compound; space group; theory; a-axis lattice constant [Å]; c [Å]; mass per unit volume [g/cm3]; average nearest-neighbor distance ⟨d_NN⟩ [Å]; mean Fe–neighbor distance (12 nearest neighbors) [Å]
tetragonal NiPd2CoFe4; No. 139; PBEsol; 5.153; 7.263; 9.539; 2.572; 2.574